| compound | space group | system | expt. | method | remark | result |
|---|---|---|---|---|---|---|
| antiperovskite Ni3ZnC | - | biaxially strained by -0.8% in the (001) plane | - | PBEsol | - | lowest q = 0 optical phonon frequency ν_opt (minus sign if imaginary) 142.6 cm⁻¹ |
| CoAuSn4 | P4/mmm | - | - | PET-OMat-S (machine-learned potential) | - | lowest q = 0 optical phonon frequency ν_opt (minus sign if imaginary) 41.51 cm⁻¹ |
| TiMo2VSi4 | Pmm2 | - | - | PBEsol | without LO-TO splitting | top zone-centre optical mode 440 cm⁻¹ |
| LaAg2GeSi | I4mm | biaxially strained by +1.2% in the (001) plane | - | r2SCAN | - | lowest q = 0 optical phonon frequency ν_opt (minus sign if imaginary) 69.97 cm⁻¹ |
| SnBr2 | C2/m | at 8 GPa | SnBr2 (Pnma) at ambient pressure: density 4.92 g/cm³ | r²SCAN+rVV10 | - | a-axis length 11.67 Å; b 4.204 Å; cell parameter along the c axis 9.350 Å; crystal density 6.051 g/cm^3; average nearest-neighbour interatomic distance 2.811 Å; shortest Sn–neighbor distance in the first coordination shell 2.771 Å |
| Cu2CdHfSe2Te2 | Fmm2 | (001) plane strained biaxially by +1%, remaining dimensions unchanged | - | PBEsol | - | computed electronic band gap 0.7 eV |
| HfTiMnNi | P4mm | - | - | r2SCAN | - | lowest q = 0 optical phonon frequency ν_opt (minus sign if imaginary) 114.2 cm⁻¹ |
| W5Mo3 | Pm | - | - | PBEsol | - | Debye temperature from elastic wave velocities 378.1 K |
| Cd2ScZn | F-43m | - | - | r2SCAN | doubtful: two programs disagree under PBEsol | bulk resistivity at room temperature 14 uOhm cm |
| CaYAuAg | F-43m | - | - | PBEsol | - | Debye temperature from elastic wave velocities 223.0 K |
| Ga3AlN3As | P3m1 | applied [1-100]–[11-20] shear of +2.4% | - | r2SCAN | - | DOS near EF (about ±0.2 eV) 0.104 states/eV per atom; total energy per atom referenced to zero strain 1.430 meV per atom; shear stress component 1.660 GPa |
| GaPOS3 | P1 | +1.2% uniaxial strain along [001] | - | r2SCAN | - | lowest q = 0 optical phonon frequency ν_opt (minus sign if imaginary) 93.27 cm⁻¹; direction-averaged optical dielectric constant 4.390; orientationally averaged refractive index in the long-wavelength limit 2.095 |
| Ba2MgB2O6 | C2/m | constrained to the Sr2MgB2O6 lattice | - | HSE06 | - | computed smallest valence-to-conduction band gap at the same k-point 7.177 eV |
| CuGa3As2Se2 | P-4m2 | - | - | MS2 | doubtful: it includes the strain energy of another functional's geometry | formation enthalpy -0.4 eV/atom |
| InTe-II | - | -2% uniaxial strain parallel to [111] | - | HISS | - | lowest q = 0 optical phonon frequency ν_opt (minus sign if imaginary) 74.53 cm⁻¹ |
| BaPdAgGa | R3m | - | - | PBEsol | - | ⟨ρλ⟩ (orientational average) 14.15 10⁻¹⁶ Ω m²; in-plane ρ0 × λ (⊥ c) 10.81 10⁻¹⁶ Ω m²; ρλ figure of merit for c-axis transport 37.01 10⁻¹⁶ Ω m²; Poisson's ratio νH in the Hill approximation 0.336; longitudinal sound velocity vl (polycrystalline) 3.337 km/s; aggregate shear-wave velocity VS 1.658 km/s |